Simulation summary

amorphous indium gallium zinc oxide with an atomic ratio of In:Ga:Zn = 3:2:1, Ga atom (bonded to 4 O at 1.82 to 1.83 Å), melt-quench model no. 8, without defects / LAK on r2SCAN geometries (remark: such values missed their lab check; a learned potential made the glass) / ⁷¹Ga C_Q: 10.0 MHz
fluorinated β-Ga2O3(010), with 11.6 F per nm², ligand transfer F* + SiF3Cl → Cl* + SiF4, which hands Cl to a top Ga atom (originally bonded to 3 F and 2 O), 1.37 nm² cell / r2SCAN+rVV10 (remark: the surface is metastable, as it has a lower form) / Bader charge of the reacting Ga atom at the transition state: 2.06 e / Bader charge of the reacting F atom at the transition state: -0.85 e / Bader charge of the reacting Si atom at the transition state: 3.35 e / Bader charge of the reacting Cl atom at the transition state: -0.62 e
m-ZrO2, La-Y pair (La_{Zr}–Y_{Zr}), charge 0, atom: O with 1 O at 1.50 Å, 2 Zr at 2.13 to 2.82 Å, 1 Y at 2.20 Å and 1 La at 2.57 Å, 2.2 Å from the defect / DFT-r2SCAN / O Bader charge q (ground state): -0.74 e / change in O Bader charge relative to the perfect crystal: 0.56 e
reaction Mo(C6H6)(CO)3* → Mo(cyclo[CCHCHCHCHCH])(CO)3* + H* on Mo(110) precovered with 11.4 H per nm², in-plane cell area 1.75 nm² / RPBE//rev-vdW-DF2 (remark: the barrier may be too high, as the path starts above the reactants' lowest state; it binds differently on the clean surface) / TS energy shift, covered minus clean surface, gas-referenced: 2.15 eV
amorphous In-Ga-Zn oxide (In:Ga:Zn = 2:3:1), O atom (bonded to 3 Ga; to 1 In and 2 Ga without the defect; 2.64 Å from the defect) at an O vacancy holding two H (charge 0; as two H on metals; the missing O was bonded to 2 In and 1 Ga; nearest metals Ga at 1.8 Å, In at 2.1 Å, In at 2.5 Å, Ga at 3.0 Å and Zn at 3.0 Å) / LAK on r2SCAN geometries (remark: such values missed their lab check; a learned potential made the glass; the sign means little, as η is near 1) / nuclear quadrupole coupling constant C_Q of ¹⁷O: 4.12 MHz
Si(111), with one H on each top Si atom, etch step F2(g) → F (on a further Si) + F (on the site's own Si), with the surface's Si-Si (the named bond) and Si-Si parted, and Si-H formed (the first reaction of F2 near the Si-Si back bond of (*Si)2SiF2; once the site has reacted with 1 HF), 1.15 nm² cell / r2SCAN+rVV10 / change in zero-point energy on adsorption, before reaction: 0 eV / ΔE_ZPE for the reaction, from isolated reactants to product: 0.07 eV
monoclinic (P21/c) HfO2 with Ba on 3.12% of the cation sites and Nb on 6.25% of the cation sites, stress-free, one quasi-random Hf29Nb2BaO64 cell / DFT (LDA) (remark: not checked against measurements) / energy relative to the polar orthorhombic Pca2_1 phase: -40.5 meV per formula unit
Al [No. 225], vacancy-mediated Rh diffusion, substitutional on the Al site, paired with V_Al / DFT-r2SCAN / Rh magnetic moment in the lowest-energy configuration: 0 μB / relaxation volume in the lowest-energy state: -11.3 Å^3 / shortest Rh-Al distance in the lowest-energy state: 2.65 angstrom